Calculated properties

With DFT-PBEsol, we obtain for Re$_5$Fe (Cmmm) (remark: doubtful: two programs disagree under PBEsol) a DOS near E$_F$ (about ±0.2 eV) of 0.934 states/eV per atom and a maximum site-projected spin moment of 0.725 μ_B. With DFT (LDA), we obtain for ZrNiGe4 (P4/mmm) (-1% biaxial strain in the (001) plane) a DOS near E$_F$ (about ±0.2 eV) of 0.443 states/eV per atom. With DFT-r2SCAN, we obtain for HfRu3C (Pm-3m) (+1.6% biaxial strain in the (110) plane, other dimensions held) a DOS near E$_F$ (about ±0.2 eV) of 0.285 states/eV per atom, a total energy per atom referenced to zero strain of 13.82 meV/atom and an avg. in-plane stress (+ = tension) of 10.05 GPa. With r²SCAN+D3(BJ), we obtain for LaZnAl$_2$Ga (I4mm) a DOS near E$_F$ (about ±0.2 eV) of 0.276 states/eV per atom. With GW (G0W0@PBEsol), we obtain for MoTaS4 (P-6m2) a DOS near E$_F$ (about ±0.2 eV) of 0.355 states/eV per atom. Calculations on Y$_4$IrSe$_3$ (Cmmm) with TM yield a DOS near E$_F$ (about ±0.2 eV) of 0.656 states/eV per atom. With DFT (LDA), we obtain for In$_3$AlNP$_3$ (Amm2) (on the lattice of Ga3AlNP3) a DOS near E$_F$ (about ±0.2 eV) of 0.067 states/eV per atom. With PBEsol+SOC, we obtain for FeSiAl (I4mm) a DOS near E$_F$ (about ±0.2 eV) of 0.393 states/eV per atom, a maximum site-projected spin moment of 0.996 μ_B and a maximum absolute m$_{orb}$ over all atomic sites of 0.015 μ_B. With DFT-r2SCAN, we obtain for Hf3Ni4 (I4/mmm) (on the lattice of Ti3Ni4) a DOS near E$_F$ (about ±0.2 eV) of 0.659 states/eV per atom. With vdW-DF-cx, we obtain for Pd$_2$Se$_3$ (R-3m) a DOS near E$_F$ (about ±0.2 eV) of 0.547 states/eV per atom. Calculations on ordered Zr$_{0.5}$Ti$_{0.5}$Se$_2$ (P2/m) (-2% biaxial strain in the (001) plane) with rVV10 yield a DOS near E$_F$ (about ±0.2 eV) of 0.226 states/eV per atom, a total energy per atom referenced to zero strain of 5.138 meV/atom and an avg. in-plane stress (+ = tension) of -1.799 GPa. Calculations on Al$_2$B$_2$P$_3$N (P3m1) with DFT (LDA) yield a DOS near E$_F$ (about ±0.2 eV) of 0.123 states/eV per atom. With DFT (LDA), we obtain for Pd$_3$Al (Pm-3m) a DOS near E$_F$ (about ±0.2 eV) of 0.825 states/eV per atom and an average Fermi velocity of 3.455 10⁵ m/s. Calculations on PdNiGe$_2$ (P2$_1$/m) (at 6 GPa) with DFT (LDA) yield a DOS near E$_F$ (about ±0.2 eV) of 0.327 states/eV per atom. Calculations on Cr$_5$Ir (P4/mmm) with OFR2 (remark: doubtful) yield a DOS near E$_F$ (about ±0.2 eV) of 0.764 states/eV per atom, a spin polarisation in the vicinity of the Fermi level of 29.18 % and a maximum site-projected spin moment of 1.490 μ_B. With DFT-PBEsol, we obtain for RbZrBr$_3$ (P6$_3$/mmc) (on the lattice of RbTiBr3) a DOS near E$_F$ (about ±0.2 eV) of 0.563 states/eV per atom.